First-principles data

crystal, symmetry, system, functional, remark, result
gas-phase dissociative ionization e⁻ + Hf(NMe2)(OH)2 → Hf(NMe2)(OH) + OH⁺ + 2 e⁻, -, -, B2GP-PLYP-D3(BJ)//ωB97X-D3(BJ), not checked against measurements, thermochemical threshold at 0 K 18.41 eV
BaCu2P4, "Fddd, orthorhombic", "crystal structure from r²SCAN, cell edges a, b, c in order of increasing length", r2SCAN with spin–orbit coupling, -, "ballistic-limit conductance per cross-sectional area, current crossing the (111) plane 0.0759 ×10¹⁵ S/m²"
a-InGaZnO4 obtained at a quenching rate of 3 K ps⁻¹, -, "In atom (bonded to 5 O; 3.37 Å from the defect) at an O vacancy (charge +2; the missing O was bonded to 1 In, 1 Ga and 1 Zn; nearest metals Ga at 2.2 Å, In at 2.3 Å, Zn at 2.3 Å, Zn at 2.7 Å and Zn at 3.2 Å)", r2SCAN, "such values missed their lab check, which had only other elements; a learned potential made the glass", indium-115 quadrupolar coupling C_Q -189 MHz; EFG asymmetry parameter η 0.53
the gas-phase reaction Si(CH3)3(OCH3) + Si(CH3)(OSiH3)3 → Si(CH3)4 + Si(OCH3)(OSiH3)3, -, second reactant: a molecular model of a methyl; surface modeled: a low-k organosilicate, PW6B95-D3(BJ)//ωB97X-D3(BJ), not checked against measurements, heat of reaction ΔH at 298 K 0.5 kJ mol⁻¹
Ni substituting for one Mo atom at a depth of 2.1 Å in Mo(110), -, -, r2SCAN+rVV10 on rescaled rev-vdW-DF2 geometries, the same calculation in rev-vdW-DF2 missed its lab check on pure metals, "substitutional incorporation energy of Ni from its ferromagnetic elemental solid, with the displaced Mo placed in solid Mo 0.93 eV; energy of the impurity at this site relative to the same kind of site 4.4 Å deep (negative means more stable here) -0.07 eV"
surface reaction SiHCl3(a) → SiHCl2(a) + Cl(a) on the Si termination of TiSi(210) (unit cell axes b < c < a), -, -, harmonic transition-state theory on rev-vdW-DF2, "this method missed its lab check on barriers; the barrier may be too low, as DFT didn't follow the whole path", "log10(kf/s⁻¹) at 200 °C 10.3; log10(kf/s⁻¹) at 300 °C 10.7; log10(kf/s⁻¹) at 400 °C 11.0; lg(k_rev/s⁻¹) at 300 °C, site-normalised, unit coverages 4.8; log10 of the reactive sticking probability at 300 °C 0.0"
W-site-doped 2H-WSe2 (P63/mmc) with an atomic ratio V/(W + V) of 2% (3.2×10²⁰ cm⁻³), -, "layered bulk, neutral dopants in a periodic supercell, undoped r2SCAN+rVV10 lattice parameters, without SOC", r2SCAN on r2SCAN+rVV10 geometries, the same calculation in HSE06 missed its lab check, theoretical doping-induced change in the separation of the host-like conduction and valence band edges -0.032 eV
gas-phase ion-pair dissociation e⁻ + CaCl2 → CaCl⁺ + Cl⁻ + e⁻, -, -, ωB97M-V//ωB97X-D3(BJ), not checked against measurements, thermochemical threshold at 0 K 7.32 eV
gaseous InMe2(SH), -, -, PBE0-D3(BJ), -, d_In-C (central atom-ligand bond) 2.147 Å; d_In-S (central atom-ligand bond) 2.414 Å; partial charge on the central In from IAO population analysis 0.91 e; Bader partial charge on the In centre 1.24 e
O interstitial in amorphous Ga-Zn-O (Ga:Zn = 1:5), -, "where at net charge 0 the defect is a peroxide dumbbell, its two O ends bound to Zn at 2.01/2.05/2.08 Å and 2.00/2.14 Å respectively", HSE06, "a learned potential made the glass; not checked against measurements, and a related check on crystals missed; a single hole may be bound too weakly; one site in one model; includes a lasting rearrangement of the glass; a lower form of another sort isn't counted", effective correlation energy U -1.30 eV
reaction Co(Me-amd)2(g) + Si2H6(g) → CoSi2(s) + 2 CH3NC(CH3)NCH2(g) + 4 H2(g), -, "Me-amd: N,N'-dimethylacetamidinate", rev-vdW-DF2, "this method missed its lab check, putting depositions too far uphill", "electronic contribution to the reaction energy -0.27 eV; reaction free energy ΔG(T = 200 °C, pi = 1 bar for each gas) -2.80 eV; reaction free energy ΔG(T = 300 °C, pi = 1 bar for each gas) -3.24 eV; reaction free energy ΔG(T = 400 °C, pi = 1 bar for each gas) -3.68 eV"
OH-terminated amorphous SiO2 (4.1 OH nm⁻²), -, "surface O atom (bonded to Si, and to Si of the adsorbate; 0.4 Å below the adsorbate-free surface's top heavy atom) beside the adsorbed product of the step O-H* + SiH2I2 → O-SiH2I* + HI, adsorbate coverage of 0.69 per nm²", r2SCAN ΔSCF on r2SCAN+rVV10 geometries, "its lab check passed, but had no case like this; one small patch, and a learned potential made the glass; the surface is metastable, as it has a lower form; the product may have lower forms", "O 1s core ionization energy (relative to the vacuum level of the surface with no adsorbate, calibrated using one experimental peak) 538.29 eV; ΔBE(O 1s) vs. the substrate peak 0.08 eV; O 1s BE shift from the substrate line (initial-state part only) 0.10 eV; relaxation contribution to the O 1s chemical shift with respect to the substrate peak -0.02 eV"
surface-hydroxylated (0001) α-Al2O3 (areal density of bridging OH = 15.3 nm⁻²), -, "Al atom (in CH4AlO; bonded to O and C, and to 2 O of the surface) of the adsorbed product of the step O-AlMe2* + H2O → O-AlMe(OH)* + CH4 (earlier: AlMe3 monomer binds at O-H and loses Me as CH4), adsorbate coverage of 0.73 per nm²", PBEsol ΔSCF on r2SCAN+rVV10 geometries, "its lab check passed, but had no case like this; its calibration, in a metal, may not carry over; the product may have lower forms", "Al 2p3/2 core ionization energy (relative to the vacuum level of the surface with no adsorbate, calibrated using one experimental peak) 77.18 eV"
"one Ti adatom on free-standing monolayer 1H-MoS2 with two S vacancies, one per face at the closest possible separation, under 4% biaxial tensile strain", -, where the atom settles on the sheet, r2SCAN+rVV10, -, Bader partial charge of titanium 1.13 e; μ_Ti (Hirshfeld) 0.00 Bohr magnetons; spin moment of the whole cell (N↑ − N↓) 0 Bohr magnetons; shortest titanium–molybdenum distance 2.56 Å
the gas-phase dissociation EtCOOH⁺ → CH3CHC(O)OH + H⁺, -, parent molecule: propionic acid, ωB97M-V//ωB97X-D3(BJ), not checked against measurements, reaction energy for dissociation at 0 K 7.13 eV
gaseous Sn(SiCl3)Cl3, -, -, ωB97X-D3(BJ), -, electric dipole magnitude 2.45 D
amorphous In-Ga oxide (In:Ga = 1:1), -, "In atom (with a share of the trapped electrons; neighbours O at 2.16, 2.20, 2.24, 2.25 and 2.30 Å; nearest metal Ga at 2.95 Å; 3.12 Å from the defect) at an O vacancy holding one H (charge -1; as H on metal; the missing O was bonded to 1 In and 2 Ga; nearest metals Ga at 1.9 Å, Ga at 2.0 Å, In at 2.2 Å, In at 3.1 Å and Ga at 3.2 Å)", r2SCAN ΔSCF, "not checked against measurements; a learned potential made the glass; it may ionize in a larger cell; metals trap two of the electrons, and in HSE06 such forms are almost never as stable as charge +1; without the cell's charged background, about 0.2 eV higher per unit of positive charge", "EB(In 3d) − ⟨EB(In 3d, defect-free film)⟩ -0.36 eV"
reaction Ru(acac)2(CO)2* → Ru(acac)(CO)2* + acac* on Ru/Si-terminated CsCl-type RuSi(110), -, acac: acetylacetonate, r2SCAN+rVV10//rev-vdW-DF2, this method puts whole depositions too far uphill, reaction energy at infinite separation of the adsorbed species -1.69 eV
amorphous phase of In-Ga-Zn-O with 1:2:1 cation stoichiometry, -, "O atom (bonded to 1 In and 2 Ga; 3.84 Å from the defect) at interstitial H (charge -1; as a hydroxyl; nearest metals Ga at 2.4 Å, In at 2.5 Å, Ga at 3.0 Å, In at 3.3 Å and Ga at 3.3 Å)", LAK on r2SCAN geometries, "such values missed their lab check; a learned potential made the glass; metals trap two of the electrons, and in HSE06 such forms are almost never as stable as charge +1; includes a lasting rearrangement of the glass", ¹⁷O QCC (C_Q) 4.39 MHz
N-decorated O vacancy near the interface of amorphous Al2O3 on amorphous InGa3Zn2O8, -, 0.7 Å into the a-Al2O3 from interface 1, HSE06, one site in one model; a lower structure may be missing; includes a wider rearrangement of the stack; not checked against measurements, "reaction energy of passivation with N2 as the atomic reservoir, EF at midgap of amorphous InGa3Zn2O8 (negative if exothermic) 3.28 eV; energy of reaction for passivation from NH3 with 3/2 H2 given off, Fermi energy at midgap of amorphous InGa3Zn2O8 (negative = exothermic) 4.39 eV"
copper (Cu), -, "vacancy-assisted diffusion of substitutional Cr on Cu sites, path: the lowest for long-range travel", r2SCAN, -, diffusion energy barrier 0.74 eV
transition state of the gas-phase ligand exchange Ru(C2H5)Cp(CO)2 + AlCl3 → RuCpCl(CO)2 + Al(C2H5)Cl2, -, singlet PES, ωB97X-D3(BJ), -, r(Al–C) for the bond being formed 1.96 Å; Mayer bond order of the forming Al-C bond 0.94
Al atom inserted into amorphous Si4O5N2, -, Fermi level in the centre of the gap, r2SCAN+rVV10 on r2SCAN geometries, not checked against measurements; a learned potential made the glass, lowest-energy charge state 1 e
vanadium disilicide (VSi2), "P6222, hexagonal", point defect v_Si, PBEsol + dilute-defect thermodynamics, not checked against measurements, effective defect formation energy in the stoichiometric compound at low temperature 2.27 eV